Simulation summary

formula, space group, system, theory, remark, result
NO adsorbed on bare Rh(111), -, "coverage 1.01 per nm², intact", r2SCAN+rVV10, -, shortest adsorbate–surface N–Rh distance 2.00 angstrom; largest Δd(N-O) on adsorption 0.055 angstrom
the aqueous cleavage of the Ge-Si bond of Ge(OSiH3)2(SiH3)-SiH3 (a cluster model of SiGe under its native oxide) by HF2⁻, -, "3 further explicit waters, etchant at 1 mol/L, associative path", ωB97M-V/SMD//B3LYP-D4, "this method missed its lab check; the change with temperature is unreliable; rough, as its top isn't a saddle; ωB97M-V's barriers for Ge and SiGe are far above those from measured etch rates", "largest free energy barrier at 80 °C measured from the reactants or any preceding minimum 152.3 kJ mol⁻¹; log10 k (Eyring, per bond, k in s⁻¹, 80 °C, 1 M etchant) -9.7"
"hydroxylated (101) surface of α-cristobalite SiO₂, 4.9 OH nm⁻², all single silanols", -, "reaction O-SiMe3* + OH → O-SiMe2(OH)* + Me (ligand's substitution by a radical; following O-H* + SiMe3(NMe2) → O-SiMe3* + HNMe2; the grafted Si is bonded to one O of the surface), surface supercell of 1.63 nm²", rev-vdW-DF2//r2SCAN+rVV10, not checked against measurements; a barrierless path may exist; other bonds change too, energy barrier measured from an intermediate 1.19 eV; TS energy vs. separated reactants -0.19 eV; ΔE‡_rev (referenced to an intermediate) 1.84 eV
orthorhombic HfO2(100) on amorphous SiO2, -, O atom (bonded to 3 Hf at 2.04 to 2.12 Å; 5.7 Å into the orthorhombic HfO2 from the interface) in a stack, HSE06, one small model of the interface, ground-state O partial charge from intrinsic atomic orbitals -0.78 e
the gas-phase dissociative electron attachment e⁻ + SiCl(OMe)3 → Si(OMe)3 + Cl⁻, -, -, B2GP-PLYP-D3(BJ)//ωB97X-D3(BJ), not checked against measurements, thermodynamic threshold (T = 0 K) 1.60 eV
the reaction CH3CHCHC* → CH2CHCHC* + H* on Ru/Si-terminated CsCl-type RuSi(110), -, -, harmonic transition-state theory on RPBE//rev-vdW-DF2, -, "log10 of the rate constant of the forward reaction in s⁻¹ at 200 °C 3.7; log10 of the rate constant of the forward reaction in s⁻¹ at 300 °C 5.3; log10 of the rate constant of the forward reaction in s⁻¹ at 400 °C 6.5; common logarithm of the rate constant of the back reaction in s⁻¹ per site, at 300 °C and unit coverages 10.4"
surface-hydroxylated (0001) α-Al₂O₃ (areal density of bridging OH = 15.3 nm⁻²), -, "C atom (in CH3Al; bonded to 3 H and Al) of the adsorbed product of the step O-H* + O-AlMe2* → (O)2AlMe* + CH4 (earlier: AlMe3 monomer binds at O-H and loses Me as CH4), 0.73 nm⁻² coverage", PBEsol ΔSCF on r2SCAN+rVV10 geometries, "its lab check passed, but had no case like this; the product may have lower forms", C 1s XPS binding energy referred to the vacuum level of the surface before adsorption and calibrated to a single measured peak 288.20 eV
hydroxylated bixbyite Y₂O₃(111) (3.1 bridging OH per nm²) with adsorbed MoF₆, -, "intact molecule, surface coverage 0.52 nm^-2", HSE06-D3//r2SCAN+rVV10, not checked against measurements; a bond of the surface opens, ΔE_ads (negative means binding) -4.03 eV
bare W(110), -, "reaction HfCp(NMe2)3 → C11H22HfN3* + H* (by C-H scission; HfCp(NMe2)3 = (cyclopentadienyl)tris(dimethylamido)hafnium) at a full inhibitor layer of (dimethylamino)trimethylsilane (bound by SiMe3(NMe2) → SiC5H14N* + ½ H2; 2.0 per nm²), less one molecule per cell,, 1.48 nm² cell", r2SCAN+rVV10, an unconfirmed saddle, QTAIM charge of the reacting W atom at the transition state 0.03 e; QTAIM charge of the reacting C atom at the transition state 0.10 e; QTAIM charge of the reacting H atom at the transition state -0.14 e
amorphous InGaZnO_x (In/Ga/Zn molar ratio 1/1/2), -, "O atom (bonded to 1 In and 3 Zn; 2.52 Å from the defect) at an O vacancy (charge 0; the missing O was bonded to 2 In and 2 Zn; nearest metals Zn at 1.7 Å, In at 1.8 Å, In at 2.5 Å, Zn at 2.6 Å and Zn at 3.5 Å)", r2SCAN, such values missed their lab check; a learned potential made the glass, ¹⁷O C_Q 2.26 MHz; η (EFG) 0.09
4H-SiC (P63mc) with N on 2.78% of the Si sites (1.3×10²¹ cm⁻³), -, "periodic array of neutral dopants, site beside 4 C (quasi-cubic), at the undoped r2SCAN lattice, site symmetry m, no spin-orbit coupling", HSE06 on r2SCAN geometries, "not checked against measurements; another form is close in energy, and other methods may prefer it; the valence band edge is ill-defined", shift of the lowest minority-spin VBM-derived level upon doping -0.341 eV; spectral weight of the lowest sublevel of the split VB edge for minority spin 17 %; doping-induced shift of the second-lowest level of the split valence band edge (minority spin) 0.001 eV; spectral weight of the second-lowest minority-spin level derived from the valence-band edge 48 %; shift on doping of the third-lowest level into which the valence band edge splits (minority spin) 0.671 eV; spectral weight of the third-lowest level into which the valence band edge splits (minority spin) 23 %
solid Ga(C4H10NO)(Me)2 (C4H10NO has SMILES CNCCC[O-]), -, "molecular solid, space group P21, 2 formula units in the primitive cell", rev-vdW-DF2, -, intermolecular d_min(Ga···C) 4.21 angstrom
beta-Si₃N₄, "P6₃/m, #176", "magnesium at the silicon position (Mg_Si), q = -2, w/o free-carrier scattering, directional avg.", PBEsol (partly with r2SCAN force constants) + T-matrix and Boltzmann transport, the same calculation in r2SCAN missed its lab check on dopants that give free carriers; the defect's scattering is probably a little low; this method makes the pure crystal's conductivity far too high; a defect's relative effect may be much too large, "threshold defect concentration (10% decrease in lattice thermal conductivity κ_lat, 300 K) 7.6e+18 cm^-3; threshold defect concentration (50% decrease in lattice thermal conductivity κ_lat, 300 K) 1.2e+20 cm^-3"
amorphous In2O3, -, "O atom (bonded to 4 In; 2.78 Å from the defect) (the higher in shift of 2 such) at interstitial H (charge -1; as H on metal; nearest metals In at 1.8 Å, In at 2.3 Å, In at 2.5 Å, In at 2.5 Å and In at 3.2 Å)", r2SCAN, "not checked against measurements; a learned potential made the glass; usually not the lowest form at this charge; without the cell's charged background, about 0.2 eV higher per unit of positive charge; with the core hole its sign may differ", initial-state O 1s core-level shift (CLS) from the mean O binding energy in the defect-free film 0.06 eV; change in the atom's initial-state O 1s binding energy on introducing the defect -0.08 eV
"wz-AlN:Ca,Hf with 25% Ca and 25% Hf as percentages of all cation sites", -, "zero external stress, single Al₂₄Ca₁₂Hf₁₂N₄₈ SQS cell, concerted ferroelectric switching via layered hexagonal geometry", HSE06 on r2SCAN+rVV10 geometries, not checked against measurements, polarization reversal barrier 104.9 meV per formula unit
amorphous In-Ga-Zn oxide (In:Ga:Zn = 10:1:1), -, "O atom (neighbours Ga at 1.86 Å (which has 4 O), In at 2.06 Å (5 O), In at 2.17 Å (3 O); 3.22 Å from the defect) at an O vacancy (charge 0; the missing O was bonded to 3 In; nearest metals In at 1.4 Å, In at 2.1 Å, In at 2.2 Å, In at 3.2 Å and In at 3.6 Å)", r2SCAN, not checked against measurements; a learned potential made the glass; with the core hole its sign may differ, initial-state O 1s core-level shift (CLS) from the mean O binding energy in the defect-free film 0.43 eV; change in the atom's initial-state O 1s binding energy on introducing the defect -0.42 eV
"CoCp(CO)2 adsorbed on hydroxylated anatase TiO2(001), with 4.7 terminal OH per nm²", -, "intact molecule, surface coverage 0.78 nm^-2", ωB97M-V//r2SCAN+rVV10, not checked against measurements; the real surface's reconstruction is left out, ΔE_ads (negative means binding) -0.80 eV
clean TiN(100), -, "full inhibitor layer of acetylacetone (enol) (bound by Hacac → C5H7O2* + ½ H2), 1.78 nm² slab cell, inhibitor loading 3.4 molecules/nm²", optB88-vdW//r2SCAN+rVV10, r2SCAN+rVV10 missed its lab check on layers' densities and losses; its electronic state is in doubt, mean reaction energy per molecule -2.25 eV; reaction energy of re-inserting the least stable molecule into the layer -2.07 eV
gaseous Si(OEt), -, name: ethoxosilicon, ωB97M-V//ωB97X-D3(BJ), -, "energy change of the cation on relaxation from the neutral geometry -0.54 eV; E(anion, optimized) − E(anion, neutral geometry) -0.11 eV"
[Ni(C₄H₅NO₄)(H₂O)₃](aq), -, "octahedral, triplet, ligand bound by 1 amine N and 2 carboxyl O; ligand, in any protonation state: L-aspartate", ωB97M-V/SMD//B3LYP-D4 with no outer waters, -, orbital energy of the HOMO -9.494 eV; orbital energy of the possibly diffuse LUMO 0.612 eV; solvation energy ΔE_solv in implicit solvent -275.2 kJ mol⁻¹; dipole magnitude 22.17 D
Ir/Ru(0001) (single adatom), -, -, transition-state theory on r2SCAN+rVV10, this method missed its lab check on barriers, jump rate per path along the easiest diffusion direction at 25 °C 2000 s⁻¹; jump rate per path along the easiest diffusion direction at 100 °C 140000 s⁻¹; jump rate per path along the easiest diffusion direction at 250 °C 1.7e+07 s⁻¹; jump rate per path along the easiest diffusion direction at 400 °C 2.5e+08 s⁻¹
"a single Cu adatom at a B step (with a triangular microfacet), with W in every second site of its edge, of Cu(111)", -, -, transition-state theory on RPBE with PBEsol's prefactor, "the same calculation in r2SCAN+rVV10 missed its lab check on barriers; the added element's arrangement is assumed; only a scale, as the barrier is under 3 kT", hop-over (roll-over) step-descent rate per path at 250 °C 1.8e+11 s⁻¹; hop-over (roll-over) step-descent rate per path at 400 °C 3.2e+11 s⁻¹
4H-SiC, -, "boron at an interstitial site (Bᵢ), 4H polytype, charge +2, spin 1/2, about C3v symmetry, nucleus: B with 3 C at 1.66 to 1.67 Å and 3 Si at 2.15 Å, part of the defect and with the most spin", r2SCAN on HSE06 geometries, -, ¹¹B quadrupolar coupling constant C_Q -0.46 MHz; net unpaired spin inside the atomic Voronoi polyhedron 0.442 electrons
"F2 adsorbed on hydroxylated monoclinic HfO2(-111), with 2.3 terminal OH and 2.3 bridging OH per nm²", -, "coverage 0.76 per nm², intact", r2SCAN+rVV10, "at best metastable, as a reacted form is lower in r2SCAN+rVV10", shortest adsorbate-surface F(ads)···Hf(surf) contact (non-bonded) 3.05 angstrom; largest adsorption-induced change in F-F bond length 0.062 angstrom